Computed values

Formula; Symmetry; Method; Magnitude of the Nb quadrupole coupling constant [MHz]; Highest nuclear quadrupole resonance frequency of niobium [MHz]; Electric field gradient Vzz at As [×10²¹ V/m²]; ηQ(As); Magnitude of the As quadrupole coupling constant [MHz]; Highest nuclear quadrupole resonance frequency of arsenic [MHz]
RbNb(AsO4)2; C2/m, no. 12; r2SCAN meta-GGA; 26.6; 4.11; -12.7; 0.17; 95.7; 48.1